Computed values

We ran DFT (LDA) on Mg3Au4Al [I4/mmm, tetragonal] and found that its D(E) averaged from about 0.2 eV below to about 0.2 eV above EF is 0.249 states/eV per atom.
We ran DFT-PBEsol on Zr3TaC2N2 [R-3m, rhombohedral] and found that its D(E) averaged from about 0.2 eV below to about 0.2 eV above EF is 0.293 states/eV per atom.
When TiRh4Zn2Ge [P4/mmm, tetragonal] (+1% biaxial strain in the (001) plane) is calculated with WC, the D(E) averaged from about 0.2 eV below to about 0.2 eV above EF is 0.334 states/eV per atom.
When HfMnAuRh [F-43m, cubic] (on the lattice of HfMnIrRh) is calculated with DFT-r2SCAN, the D(E) averaged from about 0.2 eV below to about 0.2 eV above EF is 0.564 states/eV per atom, the average vF is 6.148 10⁵ m/s, the spin polarisation near the Fermi level is -17.55 % and the maximum atom-resolved spin moment is 4.065 μB.